DFT results

## amorphous phase of In-Ga-Zn-O with 3:2:1 cation stoichiometry, O atom (bonded to 1 In and 2 Ga; 2.39 Å from the defect) at an O vacancy (charge +2; the missing O was bonded to 1 In and 2 Ga; nearest metals Ga at 1.7 Å, In at 2.3 Å, Ga at 2.9 Å, Ga at 3.0 Å and In at 3.5 Å)
LAK on r2SCAN geometries results
remark: such values missed their lab check; a learned potential made the glass
quadrupole coupling C_Q of ¹⁷O: 4.56 MHz

## amorphous InZnO_x (In/Zn = 1/2), O atom (bonded to 1 In and 3 Zn; 3.15 Å from the defect) at an O vacancy (charge 0; the missing O was bonded to 2 In and 1 Zn; nearest metals Zn at 1.6 Å, In at 1.7 Å, In at 1.8 Å, In at 3.3 Å and Zn at 3.6 Å)
HSE06 on r2SCAN geometries results
remark: such values missed their lab check; a learned potential made the glass
quadrupole coupling C_Q of ¹⁷O: 2.40 MHz

## amorphous Ga2O3, O atom (bonded to 3 Ga at 1.84 to 1.93 Å) (the higher in coupling of 2 such), defect-free, quenched sample 7
r2SCAN meta-GGA results
remark: such values missed their lab check; a learned potential made the glass
quadrupole coupling C_Q of ¹⁷O: 5.63 MHz
field-gradient asymmetry η: 0.05

## amorphous phase of In-Ga-Zn-O with 2:1:2 cation stoichiometry, O atom (bonded to 1 In, 1 Ga and 1 Zn; 2.96 Å from the defect) at interstitial H (charge +1; as a hydroxyl; nearest metals Ga at 2.4 Å, Zn at 2.4 Å, Ga at 2.9 Å, Zn at 3.0 Å and In at 3.3 Å)
r2SCAN meta-GGA results
remark: such values missed their lab check; a learned potential made the glass
quadrupole coupling C_Q of ¹⁷O: 5.17 MHz
field-gradient asymmetry η: 0.78

## amorphous phase of In-Ga-Zn-O with 1:3:6 cation stoichiometry, O atom (bonded to 1 In, 1 Ga and 1 Zn; 3.09 Å from the defect) at interstitial H (charge -1; as a hydroxyl; nearest metals Ga at 2.5 Å, Zn at 2.7 Å, Ga at 2.8 Å, Zn at 2.9 Å and In at 2.9 Å)
r2SCAN meta-GGA results
remark: such values missed their lab check; a learned potential made the glass; metals trap two of the electrons, and in HSE06 such forms are almost never as stable as charge +1; includes a lasting rearrangement of the glass
quadrupole coupling C_Q of ¹⁷O: 3.81 MHz
field-gradient asymmetry η: 0.67

## amorphous InGaO_x (In/Ga = 1/2), O atom (bonded to 1 In and 2 Ga; 3.12 Å from the defect) at an O vacancy (charge +2; the missing O was bonded to 1 In and 2 Ga; nearest metals Ga at 2.1 Å, Ga at 2.4 Å, Ga at 2.8 Å, In at 3.2 Å and Ga at 3.4 Å)
HSE06 on r2SCAN geometries results
remark: such values missed their lab check; a learned potential made the glass; includes a lasting rearrangement of the glass
quadrupole coupling C_Q of ¹⁷O: 6.30 MHz

## amorphous InGaO_x (In/Ga = 1/1), O atom (bonded to 1 In and 2 Ga; 1.92 Å from the defect) at an O vacancy holding two H (charge +2; as one H on metal and a hydroxyl; the missing O was bonded to 2 In and 2 Ga; nearest metals Ga at 2.0 Å, In at 2.3 Å, Ga at 2.3 Å, In at 3.0 Å and In at 3.3 Å)
LAK on r2SCAN geometries results
remark: such values missed their lab check; a learned potential made the glass
quadrupole coupling C_Q of ¹⁷O: 3.64 MHz

## amorphous GaZnO_x (Ga/Zn = 1/5), O atom (bonded to 4 Zn; 2.88 Å from the defect) at an O vacancy holding two H (charge +2; as one H on metal and a hydroxyl; the missing O was bonded to 2 Ga and 1 Zn; nearest metals Ga at 1.7 Å, Zn at 2.0 Å, Ga at 2.9 Å, Zn at 3.0 Å and Ga at 3.3 Å)
LAK on r2SCAN geometries results
remark: such values missed their lab check; a learned potential made the glass
quadrupole coupling C_Q of ¹⁷O: 2.53 MHz